r²SCAN predicts that Rb₂NbCl₄Br₂ (I4/mmm, No. 139) has a V/N of 30.0 Å³/atom.

PBEsol predicts that Zr₂PdAl₃ (P6₃/mmc, No. 194) has a V/N of 17.0 Å³/atom.

PBEsol predicts that RuIr₂NiAl₄ (P4mm, No. 99) has a V/N of 12.9 Å³/atom.

PBEsol predicts that Mg4La2PtCu (Amm2) has a V/N of 22.7 Å³/atom.